Calculated properties

r2SCAN on HSE06 geometries run on quartz (SiO₂) (P3₂21, no. 154), Fe-for-Si substitution, charge +1, spin 3/2, about C2 symmetry, nucleus: O with 2 Si at 1.60 to 1.63 Å, 3.5 Å from the atom with the most spin, mean of 2 alike finished: quadrupole coupling eQVzz/h of ¹⁷O = -5.18 MHz, net spin on the atom (in its Voronoi cell) = 0.004 electrons